Computed values

Task: estimate the r2SCAN meta-GGA result for Al4Ir5Ta (P4/mmm, #123).
Answer: electronic density of states near the Fermi level (within about 0.2 eV) 0.184 states/eV per atom

Q: What does r2SCAN+rVV10 give for Ni2W (Cmcm, #63)?
A: The electronic density of states near the Fermi level (within about 0.2 eV) is 0.424 states/eV per atom.

Q: What does rev-vdW-DF2 give for CrB (Cmcm, #63) (+1.2% shear strain between [100] and [010])?
A: The electronic density of states near the Fermi level (within about 0.2 eV) is 0.684 states/eV per atom, the average electron speed at the Fermi level is 3.309 10⁵ m/s, the strain energy per atom is 0.806 meV per atom and the shear stress component is 2.608 GPa.

Task: estimate the r2SCAN+rVV10 result for MoVS2Se2 (P-6m2, #187).
Answer: electronic density of states near the Fermi level (within about 0.2 eV) 0.265 states/eV per atom, DOS spin polarization near EF -37.09 % and max. atomic spin moment ms 1.001 μB

Q: What does SCAN give for Ti4BN3 (Pm-3m, #221)?
A: The electronic density of states near the Fermi level (within about 0.2 eV) is 0.342 states/eV per atom.

Task: estimate the HSE06 hybrid DFT result for SnAg4Sb (P4/mmm, #123) (+1.5% biaxial strain in the (110) plane).
Answer: electronic density of states near the Fermi level (within about 0.2 eV) 0.347 states/eV per atom

Task: estimate the DFT (PBEsol) result for NbTiO4 (I-4m2, #119).
Answer: electronic density of states near the Fermi level (within about 0.2 eV) 0.613 states/eV per atom, DOS spin polarization near EF 53.56 % and max. atomic spin moment ms 0.338 μB

Q: What does optB88-vdW give for MnF3 (Pm-3m, #221)?
A: The electronic density of states near the Fermi level (within about 0.2 eV) is 0.138 states/eV per atom, the DOS spin polarization near EF is 100 % and the max. atomic spin moment ms is 3.674 μB.
Measurements on MnF3 (monoclinic, C2/c) find an ordered moment of 4 μB (for Mn, 4.2 K).

Task: estimate the vdW-DF-cx result for Pd3S (Cmcm, #63).
Answer: electronic density of states near the Fermi level (within about 0.2 eV) 0.387 states/eV per atom

Task: estimate the r2SCAN+rVV10 result for RuYSi (P4/nmm, #129) (on the lattice of YNiSi).
Answer: electronic density of states near the Fermi level (within about 0.2 eV) 0.664 states/eV per atom

Task: estimate the DFT-LDA result for ZnBiP (I212121).
Answer: electronic density of states near the Fermi level (within about 0.2 eV) 0.030 states/eV per atom

Task: estimate the HSE06 hybrid DFT result for TiMoSiGe3 (C2, #5).
Answer: electronic density of states near the Fermi level (within about 0.2 eV) 0.268 states/eV per atom

Task: estimate the TASK result for Ti2ZnGe3 (Amm2) (+1% biaxial strain in the (100) plane).
Answer: electronic density of states near the Fermi level (within about 0.2 eV) 0.442 states/eV per atom

Q: What does DFT-LDA give for ZnCoMn2 (P4mm, #99)?
A: The electronic density of states near the Fermi level (within about 0.2 eV) is 1.063 states/eV per atom, the average electron speed at the Fermi level is 1.576 10⁵ m/s, the DOS spin polarization near EF is 22.95 % and the max. atomic spin moment ms is 3.073 μB.

Q: What does MS0 give for Ru5NiPt2 (I4/mmm, #139)?
A: The electronic density of states near the Fermi level (within about 0.2 eV) is 1.062 states/eV per atom.

Q: What does DFT (PBEsol) give for SnTaV2 (Cmcm, #63) (-1.5% biaxial strain in the (001) plane)?
A: The electronic density of states near the Fermi level (within about 0.2 eV) is 0.876 states/eV per atom, the strain energy per atom is 7.303 meV per atom and the direction-averaged in-plane stress σip (positive for tension) is -4.895 GPa.

Task: estimate the r2SCAN meta-GGA result for Ir4ZrMg3 (P4/mmm, #123).
Answer: electronic density of states near the Fermi level (within about 0.2 eV) 0.329 states/eV per atom

Task: estimate the MS2 result for CuCa2O3 (Immm, #71) (-2% uniaxial strain along [100]).
Answer: electronic density of states near the Fermi level (within about 0.2 eV) 0.116 states/eV per atom

Q: What does HSE06 hybrid DFT give for AlTa (Cmcm, #63)?
A: The electronic density of states near the Fermi level (within about 0.2 eV) is 0.306 states/eV per atom.

Q: What does DFT (PBEsol) give for FeSc3O (Pm-3m, #221) (-1.5% biaxial strain in the (111) plane)?
A: The electronic density of states near the Fermi level (within about 0.2 eV) is 1.090 states/eV per atom, the DOS spin polarization near EF is 18.84 %, the max. atomic spin moment ms is 2.111 μB, the strain energy per atom is 4.633 meV per atom and the direction-averaged in-plane stress σip (positive for tension) is -3.301 GPa.

Q: What does r2SCAN-L give for AuGeAs2 (C2/m, #12)?
A: The electronic density of states near the Fermi level (within about 0.2 eV) is 0.351 states/eV per atom and the average electron speed at the Fermi level is 8.575 10⁵ m/s.

Task: estimate the r2SCAN meta-GGA result for Ti6IrBi (Pm-3) (+1% biaxial strain in the (001) plane).
Answer: electronic density of states near the Fermi level (within about 0.2 eV) 0.997 states/eV per atom, strain energy per atom 2.762 meV per atom and direction-averaged in-plane stress σip (positive for tension) 2.526 GPa

Task: estimate the vdW-DF-cx result for Sb3GaN2As2 (Amm2, #38).
Answer: electronic density of states near the Fermi level (within about 0.2 eV) 0.183 states/eV per atom

Q: What does optB86b-vdW give for AlAu4Mg3 (P4/mmm, #123)?
A: The electronic density of states near the Fermi level (within about 0.2 eV) is 0.305 states/eV per atom.

Task: estimate the DFT-LDA result for Nb3MoSi2Ge2 (Pmm2).
Answer: electronic density of states near the Fermi level (within about 0.2 eV) 0.497 states/eV per atom

Task: estimate the r2SCAN meta-GGA result for AlZnCu4 (C2/m, #12) (+1.5% biaxial strain in the (100) plane, other dimensions held) (remark: doubtful: it relaxed to a cell whose proportions differ from the given one's by over 8%).
Answer: electronic density of states near the Fermi level (within about 0.2 eV) 0.256 states/eV per atom, strain energy per atom 5.024 meV per atom and direction-averaged in-plane stress σip (positive for tension) 4.255 GPa

Q: What does r2SCAN meta-GGA give for Al5Ti2 (C2/m, #12)?
A: The electronic density of states near the Fermi level (within about 0.2 eV) is 0.583 states/eV per atom.

Q: What does WC give for PtCoSi4 (R-3m, #166)?
A: The electronic density of states near the Fermi level (within about 0.2 eV) is 0.188 states/eV per atom.

Task: estimate the HSEsol result for La3As2P (P-3m1).
Answer: electronic density of states near the Fermi level (within about 0.2 eV) 0.037 states/eV per atom, Voigt–Reuss–Hill shear modulus 48.46 GPa, aggregate Young's modulus Y (VRH) 120.0 GPa, c11 137.5 GPa, c12 39.11 GPa and c13 52.66 GPa

Task: estimate the rev-vdW-DF2 result for Zr5Ta2 (I4/mmm, #139).
Answer: electronic density of states near the Fermi level (within about 0.2 eV) 1.478 states/eV per atom

Task: estimate the DFT (PBEsol) result for NbHfSc2Ge2 (P-4m2, #115).
Answer: electronic density of states near the Fermi level (within about 0.2 eV) 0.827 states/eV per atom

Task: estimate the DFT (PBEsol) result for MgSr2Al7 (P-4m2) (remark: doubtful).
Answer: electronic density of states near the Fermi level (within about 0.2 eV) 0.262 states/eV per atom